{"formula": "TiVAs₂", "sg": "Pmc2₁", "xc": "DFT-PBEsol", "formation energy [eV per atom]": -0.72}
{"formula": "Fe7Ru3PdNi3", "sg": "P4mm", "xc": "DFT-r2SCAN", "remark": "doubtful", "formation energy [eV per atom]": 0.06}
{"formula": "RuLiO₃", "sg": "R3̄c", "xc": "SevenNet-l3i5 (machine-learned potential)", "formation energy [eV per atom]": -1.23}
{"formula": "NiMo₇", "sg": "P2/m", "xc": "MACE-MPA-0 (machine-learned potential)", "formation energy [eV per atom]": 0.07}
{"formula": "In₂HgS₄", "sg": "I4̄", "xc": "PBEsol+D3", "formation energy [eV per atom]": -0.64}
{"formula": "MoLi₂Na₂O₄", "sg": "C2/m", "xc": "optB88-vdW", "remark": "doubtful: it includes the strain energy of another functional's geometry", "formation energy [eV per atom]": -2.09}
{"formula": "CoScSiC", "sg": "Pmc2₁", "xc": "MACE-MPA-0 (machine-learned potential)", "formation energy [eV per atom]": -0.20}
{"formula": "SnGaKS₄", "sg": "I4̄", "xc": "DFT-r2SCAN", "formation energy [eV per atom]": -0.88}
{"formula": "Rh₂CrZr", "sg": "Pmmm", "xc": "DFT-PBEsol", "formation energy [eV per atom]": -0.40}
{"formula": "C₇Si₅", "sg": "Pm", "xc": "PET-MAD-S 1.6 (machine-learned potential)", "formation energy [eV per atom]": 0.48}
{"formula": "Cd₄SnSSe₄", "sg": "R3m", "xc": "DFT-HSE06", "remark": "doubtful: it includes the strain energy of another functional's geometry", "formation energy [eV per atom]": -0.55}
{"formula": "Al₂Cu₂AgRh₃", "sg": "Pmmm", "xc": "DFT-PBEsol", "formation energy [eV per atom]": -0.43}